Simulation summary

C15 TiCo2 (Fd-3m, No. 227)
functional: PBEsol
remark: doubtful
ΔHf: -0.35 eV atom⁻¹

orthorhombic diarsenic pentaselenide (Fdd2, No. 43)
functional: PET-OMAD-S (machine-learned potential)
minimum optical phonon frequency ω_min at the Γ point (imaginary modes negative): 21.62 cm^-1

tetragonal NaAgLu2O4 (I-4m2, No. 119)
functional: PBEsol
remark: doubtful
mean nearest-neighbour (NN) spacing: 2.217 Å

monoclinic RuCoNi2Si8 (P2/m, No. 10), (001)-plane biaxial strain: -2%
functional: PET-OMat-S (machine-learned potential)
volume: 13.5 Å3/atom

Ba2MnMoO6 (Fm-3m), +4.5% biaxial strain in the (001) plane, other dimensions held
functional: PBEsol
remark: doubtful
E_strain: 21.68 meV/atom

orthorhombic silver tetraiodobismuthate (Imma, No. 74)
functional: r²SCAN
maximum distance from I to its first-shell neighbors: 3.265 Å

monoclinic ordered AlP0.25As0.75 (Cm, No. 8), at the lattice parameters of Ga4PAs3
functional: LDA
direction-averaged hole mass mh (harmonic mean): 0.339 m_0

tetragonal MgZnSi2As4 (I-4, No. 82), uniaxially strained by -3.6% along [110]
functional: LDA
remark: doubtful
conduction-band effective mass: 0.18 m_0

TaSi5C5Sn (Cm)
functional: MACE-MPA-0 (machine-learned potential)
ΔHf: 0.14 eV atom⁻¹

CdZn3S2Se2 (P3m1), -2.4% biaxial strain in the (0001) plane
functional: WC
direction-averaged hole mass mh (harmonic mean): 0.304 m_0
E_strain: 10.22 meV/atom
average in-plane normal stress (+ tensile, − compressive): -3.080 GPa

BiSb3Te6, two-dimensional crystal
functional: PW91
conduction-band effective mass: 0.10 m_0

trigonal ordered Ge1.5Si1.5N4 (P31c, No. 159), (0001)-plane biaxial strain: +2%
functional: r²SCAN
remark: doubtful
E_strain: 11.87 meV/atom